First-principles data

Compound & Symmetry & System & Theory & Remark & ΔE_sub [eV] \\
\hline
C15 NbCr2 & Fd-3m & point defect Na_Nb, sublattice concentration 1/8 & rev-vdW-DF2 & doubtful: it includes the strain energy of another functional's geometry & 3.56 \\
MgCd3Se3Te & P3m1 & point defect As_Se (site 3 of 3), sublattice concentration 1/12 & PET-OMAD-S (machine-learned potential) & - & 1.58 \\
MgP2 & Cmce & point defect Sn_P (4-fold site), sublattice concentration 1/24 & r²SCAN+SOC & doubtful: it includes the strain energy of another functional's geometry & 1.86 \\
LaFeAl4 & Pmma & point defect Pb_Al (next to 6 Al, 2 Fe and 4 La), sublattice concentration 1/16 & AM05 & doubtful: it includes the strain energy of another functional's geometry & 0.58 \\
B20 PdAl & - & point defect Ge_Al, sublattice concentration 1/16 & rMS-RPBEl & doubtful: it includes the strain energy of another functional's geometry & 0.75 \\
Zr2Ir3Ni3 & Pmmm & point defect Co_Ni (next to 6 Ir, 2 Ni and 4 Zr), sublattice concentration 1/12 & PBEsol & - & 0.37 \\
LaBiAl2O6 & R3 & point defect Pb_Bi, sublattice concentration 1/4 & r²SCAN+rVV10 & - & 1.20 \\
AgSn5Sb4 & Fmmm & point defect Al_Sn (next to 1 Ag and 5 Sb), sublattice concentration 1/15 & PET-OMAD-S (machine-learned potential) & - & 0.27 \\